First-principles data

Compound & Symmetry & Case & Method & Remark & Result \\
\hline
BaPd5 & P6/mmm & Zn substituting for Pd (8-fold site), 1 in 30 & DFT-PBEsol & - & DOS within ~0.4 eV of E$_{F}$ 0.839 states/eV per atom \\
orthorhombic V$_{5}$Ni & #65 & (010) surface plane, 12.0 Å film & hybrid DFT (HSE06) & - & DOS within ~0.2 eV of E$_{F}$ 0.862 states/eV per atom \\
La3PAs2 & Immm & (010) surface, 12.1 Å film & WC & - & DOS within ~0.2 eV of E$_{F}$ 0.053 states/eV per atom \\
orthorhombic Mg$_{5}$In$_{6}$Al & #71 & - & r²SCAN+rVV10 & - & formation enthalpy -0.08 eV/atom \\
CuAg3Bi2O8 & P-1 & - & hybrid DFT (HSE06) & doubtful: it includes the strain energy of another functional's geometry & formation enthalpy -0.33 eV/atom \\
tetragonal Rb$_{2}$PdBr$_{4}$Cl$_{2}$ & #139 & neutral vacancy on the Cl sublattice (V$_\text{Cl}$), 36-atom cell, from the pure elements & SevenNet-l3i5 (machine-learned potential) & - & formation energy 0.65 eV \\
trigonal YAuIn & #157 & neutral Au-on-Y antisite (Au$_\text{Y}$), 27-atom cell & DFT (r2SCAN) & - & avg. 1NN radial relaxation around the defect (+ outward, − inward) -0.037 Å; max. displacement of host atoms 0.211 Å \\
MgSc3Pd2 & P4/mmm & - & MACE-MPA-0 (machine-learned potential) & without LO-TO splitting & highest phonon wavenumber at q = 0 (without LO–TO splitting) 234 cm-1 \\
tetragonal Mg$_{2}$Au$_{2}$Ag & #127 & (100) surface plane, 11.2 Å film & PBEsol+D3(BJ) & - & DOS within ~0.2 eV of E$_{F}$ 0.358 states/eV per atom \\
trigonal Ga$_{3}$PSb$_{2}$ & #156 & - & PET-OMat-S (machine-learned potential) & - & average volume per atom 26.9 Å^3/atom \\
hexagonal TiCu$_{3}$ & #194 & (0001) surface plane, 8.3 Å film & HISS & - & DOS within ~0.2 eV of E$_{F}$ 0.641 states/eV per atom \\
trigonal GaAl$_{2}$PSb$_{2}$ & #156 & Ge on the P site (Ge$_\text{P}$) (next to 3 Al and 1 Ga), 1 in 6 & hybrid DFT (HSE06) & - & calculated widest DOS gap near the Fermi level E$_{F}$ 0.853 eV; calculated energy gap between occupied and unoccupied states 0.000 eV \\